{"formula": "Nb₂AlC MAX phase", "xc": "r2SCAN", "α²F-weighted log-average phonon energy from r2SCAN [meV]": 26.8, "defect-free London length λL with the r2SCAN functional [nm]": 48, "r2SCAN superconducting coherence length in the clean limit [nm]": 4295, "λ⟨ω²⟩ (r2SCAN) [meV²]": 500}